Simulation summary

wurtzite AlN(0001) capacitor with Ru(0001) electrodes under short-circuit boundary conditions, 8 cation planes thick, hcp Ru strained to fit the film, abrupt single-domain model, with 1 N added for each outermost cation at its top interface, polarized away from the top interface by PBEsol with a finer k-mesh on r2SCAN+rVV10 geometries (remark: not checked against measurements; includes any change in the interface's reconstruction) → energy change from the stoichiometric interface (relative to N2 at 0 K, uncorrected) 0.60 eV per N added
a shorted capacitor of wurtzite AlN (0001) between Pt(111) electrodes, 8 cation planes thick, fcc Pt strained to fit the film, abrupt single-domain model, with 2/3 N added for each outermost cation at its top interface, polarized toward the top interface by RPBE on r2SCAN+rVV10 geometries (remark: not checked against measurements; an electrode reconstructed; an electrode reconstructed in the reference capacitor; includes any change in the interface's reconstruction) → energy change from the stoichiometric interface (relative to N2 at 0 K, uncorrected) 1.35 eV per N added